Simulation summary

[DFT-HSE06] Zr_Al defect near the interface between amorphous ZrO2 and the amorphous Al2O3 beneath it, layer: amorphous Al2O3, distance from interface 1: 1.0 Å, bonded atoms: 5 O (remark: one site in one model; a metastable level; the glass itself may hold the carrier; this method missed its lab check; includes rebonding): optical (vertical) transition level ε_opt(0→+1) with respect to the valence band maximum of amorphous ZrO2 = 3.13 eV, energy gained by relaxing the defect in charge state +1 from the geometry of charge state 0 = 1.68 eV, 1D configuration coordinate offset ΔQ, charge states +1/0 = 6.6 amu^½ Å